First-principles data

Task: estimate the r²SCAN result for hexagonal Zr6RuTe2 (P-62m).
Answer: elastic constant C33 185.1 GPa, elastic constant C44 72.36 GPa, Poisson's ratio (Hill average) 0.283, longitudinal speed of sound in a polycrystal 5.135 km/s, transverse speed of sound in a polycrystal 2.824 km/s and elastic Debye temperature 336.0 K

Q: What does HSE give for rhombohedral HfZn3Ga3 (R-3m)?
A: The elastic constant C33 is 151.3 GPa, the elastic constant C44 is 37.13 GPa, the Poisson's ratio (Hill average) is 0.246, the longitudinal speed of sound in a polycrystal is 4.409 km/s, the transverse speed of sound in a polycrystal is 2.558 km/s and the elastic Debye temperature is 321.1 K.

Task: estimate the GGA-PBEsol result for hexagonal ZrAgAl (P63/mmc).
Answer: elastic constant C33 140.8 GPa, elastic constant C44 58.22 GPa, Poisson's ratio (Hill average) 0.285, longitudinal speed of sound in a polycrystal 5.302 km/s, transverse speed of sound in a polycrystal 2.907 km/s and elastic Debye temperature 367.6 K

Q: What does r²SCAN give for tetragonal La2Sc2BiSb (I4mm)?
A: The elastic constant C33 is 119.2 GPa, the elastic constant C44 is 26.95 GPa, the Poisson's ratio (Hill average) is 0.277, the longitudinal speed of sound in a polycrystal is 4.039 km/s, the transverse speed of sound in a polycrystal is 2.241 km/s and the elastic Debye temperature is 240.6 K.

Q: What does GGA-PBEsol give for trigonal CaIn2Ge2 (P-3m1)?
A: The elastic constant C33 is 71.62 GPa, the elastic constant C44 is 25.38 GPa, the Poisson's ratio (Hill average) is 0.268, the longitudinal speed of sound in a polycrystal is 3.910 km/s, the transverse speed of sound in a polycrystal is 2.202 km/s and the elastic Debye temperature is 251.4 K.

Q: What does GGA-PBEsol give for hexagonal TiV2 (P63/mmc)?
A: The elastic constant C33 is 198.2 GPa, the elastic constant C44 is 4.05 GPa, the Poisson's ratio (Hill average) is 0.474, the longitudinal speed of sound in a polycrystal is 5.455 km/s, the transverse speed of sound in a polycrystal is 1.216 km/s and the elastic Debye temperature is 170.3 K.

Q: What does GGA-PBEsol give for rhombohedral barium hexafluoroplumbate (BaPbF6) (R-3)?
A: The elastic constant C33 is 105.8 GPa, the elastic constant C44 is 14.80 GPa, the Poisson's ratio (Hill average) is 0.259, the longitudinal speed of sound in a polycrystal is 3.240 km/s, the transverse speed of sound in a polycrystal is 1.849 km/s and the elastic Debye temperature is 247.8 K.

Q: What does GGA-PBEsol give for Au2SnBi (P-6m2)?
A: The elastic constant C33 is 158.8 GPa, the elastic constant C44 is 24.63 GPa, the Poisson's ratio (Hill average) is 0.391, the longitudinal speed of sound in a polycrystal is 3.070 km/s, the transverse speed of sound in a polycrystal is 1.300 km/s and the elastic Debye temperature is 151.9 K.

Q: What does GGA-PBEsol give for trigonal Ti3Nb2W2N7 (P3m1)?
A: The elastic constant C33 is 768.3 GPa, the elastic constant C44 is 200.8 GPa and the Poisson's ratio (Hill average) is 0.228.

Q: What does GGA-PBEsol give for tetragonal Au2In3Sb (P-4m2)?
A: The elastic constant C33 is 99.71 GPa, the elastic constant C44 is 15.54 GPa and the Poisson's ratio (Hill average) is 0.396.

Task: estimate the GGA-PBEsol result for tetragonal ZrCuGe (I4/mmm).
Answer: elastic constant C33 287.6 GPa, elastic constant C44 73.45 GPa and Poisson's ratio (Hill average) 0.249

Q: What does r²SCAN give for tetragonal Au5CuBi4 (I4)?
A: The elastic constant C33 is 113.2 GPa, the elastic constant C44 is 16.96 GPa, the Poisson's ratio (Hill average) is 0.380, the longitudinal speed of sound in a polycrystal is 2.713 km/s, the transverse speed of sound in a polycrystal is 1.194 km/s and the elastic Debye temperature is 141.9 K.

Task: estimate the GGA-PBEsol result for trigonal Cs3Rb3Bi2 (P3m1).
Answer: elastic constant C33 20.67 GPa, elastic constant C44 3.64 GPa, Poisson's ratio (Hill average) 0.287, longitudinal speed of sound in a polycrystal 1.932 km/s, transverse speed of sound in a polycrystal 1.056 km/s and elastic Debye temperature 93.54 K

Q: What does GGA-PBEsol give for trigonal Hf2Ni4ZnAl (P-3m1)?
A: The elastic constant C33 is 265.4 GPa, the elastic constant C44 is 62.49 GPa, the Poisson's ratio (Hill average) is 0.331, the longitudinal speed of sound in a polycrystal is 5.002 km/s, the transverse speed of sound in a polycrystal is 2.514 km/s and the elastic Debye temperature is 348.8 K.

Task: estimate the GGA-PBEsol result for Mg4ZrAg5 (P4/mmm).
Answer: elastic constant C33 86.45 GPa, elastic constant C44 59.00 GPa and Poisson's ratio (Hill average) 0.367

Q: What does GGA-PBEsol give for tetragonal BeCdSn2P4 (I-4)?
A: The elastic constant C33 is 109.8 GPa, the elastic constant C44 is 50.37 GPa, the Poisson's ratio (Hill average) is 0.271, the longitudinal speed of sound in a polycrystal is 5.213 km/s, the transverse speed of sound in a polycrystal is 2.922 km/s and the elastic Debye temperature is 344.7 K.

Task: estimate the GGA-PBEsol result for HfMoAs (P-62m).
Answer: elastic constant C33 312.9 GPa, elastic constant C44 129.1 GPa, Poisson's ratio (Hill average) 0.272, longitudinal speed of sound in a polycrystal 5.418 km/s, transverse speed of sound in a polycrystal 3.033 km/s and elastic Debye temperature 395.1 K

Q: What does GGA-PBEsol give for rhombohedral NiSnSb (R-3m)?
A: The elastic constant C33 is 102.2 GPa, the elastic constant C44 is 37.55 GPa and the Poisson's ratio (Hill average) is 0.415.

Task: estimate the GGA-PBEsol result for trigonal Ga2AlNAs2 (P3m1).
Answer: elastic constant C33 183.2 GPa, elastic constant C44 37.64 GPa, Poisson's ratio (Hill average) 0.316 and Vickers hardness (empirical estimate) 5.265 GPa

Task: estimate the GGA-PBEsol result for rhombohedral Ba3Si2GeO9 (R-3m).
Answer: elastic constant C33 373.8 GPa, elastic constant C44 64.71 GPa, highest zone-centre vibration of the computed cell 707.6 cm⁻¹, Poisson's ratio (Hill average) 0.242, longitudinal speed of sound in a polycrystal 6.335 km/s and transverse speed of sound in a polycrystal 3.694 km/s

Q: What does r²SCAN give for tetragonal Ag2ZnBr4 (P-42m)?
A: The elastic constant C33 is 21.83 GPa, the elastic constant C44 is 8.04 GPa, the highest zone-centre vibration of the computed cell is 207.7 cm⁻¹, the Poisson's ratio (Hill average) is 0.382, the longitudinal speed of sound in a polycrystal is 2.145 km/s and the transverse speed of sound in a polycrystal is 0.939 km/s.

Q: What does GGA-PBEsol give for tetragonal WRh2Al (P4/mmm)?
A: The elastic constant C33 is 387.6 GPa, the elastic constant C44 is 179.2 GPa, the Poisson's ratio (Hill average) is 0.257, the longitudinal speed of sound in a polycrystal is 6.094 km/s, the transverse speed of sound in a polycrystal is 3.484 km/s and the elastic Debye temperature is 481.0 K.

Task: estimate the GGA-PBEsol result for TiTaW2Mo4 (R-3m).
Answer: elastic constant C33 390.7 GPa, elastic constant C44 121.9 GPa and Poisson's ratio (Hill average) 0.320

Q: What does r²SCAN give for hexagonal MgSc6Sn (P-6m2)?
A: The elastic constant C33 is 116.8 GPa, the elastic constant C44 is 42.71 GPa, the Poisson's ratio (Hill average) is 0.247, the longitudinal speed of sound in a polycrystal is 5.472 km/s, the transverse speed of sound in a polycrystal is 3.170 km/s and the elastic Debye temperature is 366.0 K.

Task: estimate the r²SCAN result for rhombohedral Y4Zn3Ga (R-3m).
Answer: elastic constant C33 136.7 GPa, elastic constant C44 36.86 GPa, Poisson's ratio (Hill average) 0.245, longitudinal speed of sound in a polycrystal 4.632 km/s, transverse speed of sound in a polycrystal 2.693 km/s and elastic Debye temperature 314.2 K

Q: What does GGA-PBEsol give for rhombohedral Sc4Pt2CuZn (R-3m)?
A: The elastic constant C33 is 196.9 GPa, the elastic constant C44 is 38.85 GPa, the Poisson's ratio (Hill average) is 0.339, the longitudinal speed of sound in a polycrystal is 4.636 km/s, the transverse speed of sound in a polycrystal is 2.291 km/s and the elastic Debye temperature is 296.5 K.

Task: estimate the GGA-PBEsol result for hexagonal TaCo6Ge6 (P6/mmm).
Answer: elastic constant C33 459.4 GPa, elastic constant C44 97.44 GPa, Poisson's ratio (Hill average) 0.265, longitudinal speed of sound in a polycrystal 6.009 km/s, transverse speed of sound in a polycrystal 3.399 km/s and elastic Debye temperature 484.8 K

Q: What does GGA-PBEsol give for tetragonal NiAg8 (I4/mmm)?
A: The elastic constant C33 is 152.8 GPa, the elastic constant C44 is 61.54 GPa, the Poisson's ratio (Hill average) is 0.362, the longitudinal speed of sound in a polycrystal is 4.091 km/s, the transverse speed of sound in a polycrystal is 1.904 km/s and the elastic Debye temperature is 253.7 K.

Task: estimate the r²SCAN result for tetragonal SnGeSi5C (I-4).
Answer: elastic constant C33 166.5 GPa, elastic constant C44 92.21 GPa, energy of mixing from Ge2Si5C and Sn2Si5C in the I-4 structure -15.38 meV/atom, Poisson's ratio (Hill average) 0.209, longitudinal speed of sound in a polycrystal 7.264 km/s and transverse speed of sound in a polycrystal 4.404 km/s

Q: What does r²SCAN give for tetragonal IrGa4Al (I4/mcm)?
A: The elastic constant C33 is 254.8 GPa, the elastic constant C44 is 14.12 GPa and the Poisson's ratio (Hill average) is 0.357.

Q: What does GGA-PBEsol give for tetragonal CaMg2Y3 (P4/mmm)?
A: The elastic constant C33 is 41.05 GPa, the elastic constant C44 is 29.17 GPa, the Poisson's ratio (Hill average) is 0.255, the longitudinal speed of sound in a polycrystal is 4.281 km/s, the transverse speed of sound in a polycrystal is 2.455 km/s and the elastic Debye temperature is 263.0 K.

Q: What does GGA-PBEsol give for trigonal RbMgSbBr6 (P312)?
A: The elastic constant C33 is 11.47 GPa, the elastic constant C44 is 5.44 GPa, the Poisson's ratio (Hill average) is 0.328, the longitudinal speed of sound in a polycrystal is 2.324 km/s, the transverse speed of sound in a polycrystal is 1.176 km/s and the elastic Debye temperature is 118.5 K.